{"formula": "GeSiN2O", "sg": "Cc", "case": "-2% uniaxial strain along [010]", "xc": "MACE-MPA-0+D3(BJ) (machine-learned potential)", "mean atomic volume [Å3/atom]": 13}
{"formula": "HfTiSi2O8", "sg": "I-4m2", "xc": "MACE-MPA-0 (machine-learned potential)", "mean atomic volume [Å3/atom]": 11}
{"formula": "GaAl2Sb3", "sg": "P3m1", "case": "at 4 GPa", "xc": "PET-OMat-S (machine-learned potential)", "mean atomic volume [Å3/atom]": 28}
{"formula": "CsYGa4H4", "sg": "P2/m", "xc": "PET-OMat-S (machine-learned potential)", "mean atomic volume [Å3/atom]": 17}
{"formula": "CdSn5O6", "sg": "Cm", "case": "-1.5% uniaxial strain along [100]", "xc": "PBE+D3(BJ)", "mean atomic volume [Å3/atom]": 17}
{"formula": "SnSiO4", "sg": "P-3m1", "xc": "MACE-MPA-0 (machine-learned potential)", "mean atomic volume [Å3/atom]": 22}
{"formula": "AgAsBiI", "sg": "R3m", "xc": "PBE+D3(BJ)", "mean atomic volume [Å3/atom]": 28}
{"formula": "Ge₂Si₂Ti₃Zr", "sg": "Pm", "xc": "SevenNet-l3i5 (machine-learned potential)", "mean atomic volume [Å3/atom]": 16}
{"formula": "HfO₆SnSr₂", "sg": "Fm3̄m", "xc": "GGA-PBE", "mean atomic volume [Å3/atom]": 14}
{"formula": "Mg₂PbSSe₂", "sg": "Cmc2₁", "xc": "PET-OMAD-S (machine-learned potential)", "mean atomic volume [Å3/atom]": 28}
{"formula": "AlCo₂Nb", "sg": "P4/mmm", "xc": "GGA-PBE", "mean atomic volume [Å3/atom]": 13}
{"formula": "perovskite cesium cadmium fluoride", "xc": "SevenNet-0 (machine-learned potential)", "mean atomic volume [Å3/atom]": 19}
{"formula": "C₂SiZr", "sg": "P3m1", "case": "under an applied pressure of 6 GPa", "xc": "PET-OMat-S+D3(BJ) (machine-learned potential)", "mean atomic volume [Å3/atom]": 13}
{"formula": "Cd₃Zn₅", "sg": "Pmm2", "case": "under an applied pressure of 6 GPa", "xc": "PET-MAD-S 1.6 (machine-learned potential)", "mean atomic volume [Å3/atom]": 16}
{"formula": "K2ClBr", "sg": "Cm", "xc": "r²SCAN", "mean atomic volume [Å3/atom]": 34}
{"formula": "BaCaO₆Zr₂", "sg": "P4/mmm", "xc": "GGA-PBE", "mean atomic volume [Å3/atom]": 15}
{"formula": "Cr₂Tl", "sg": "I4/mmm", "case": "ε_[001] = +0.5%, uniaxial", "xc": "r²SCAN", "mean atomic volume [Å3/atom]": 15}
{"formula": "HfSnO4", "sg": "P4/mmm", "xc": "GGA-PBE", "mean atomic volume [Å3/atom]": 11}
{"formula": "C14 Laves phase NbFe2", "sg": "P63/mmc", "xc": "PET-OMat-S (machine-learned potential)", "mean atomic volume [Å3/atom]": 13}
{"formula": "sodium orthovanadate", "sg": "I4̄2m", "xc": "r²SCAN", "mean atomic volume [Å3/atom]": 15}
{"formula": "Ca2ZrTiO6", "sg": "P4/mmm", "xc": "r²SCAN", "mean atomic volume [Å3/atom]": 13}
{"formula": "O₇Sc₂Sn₂", "sg": "Fd3̄m", "xc": "GGA-PBE", "mean atomic volume [Å3/atom]": 12}
{"formula": "Rb2AgInF6", "sg": "Fm-3m", "xc": "PET-OMat-S (machine-learned potential)", "mean atomic volume [Å3/atom]": 19}
{"formula": "GeHf₂O₆", "sg": "C222", "xc": "GGA-PBE", "mean atomic volume [Å3/atom]": 23}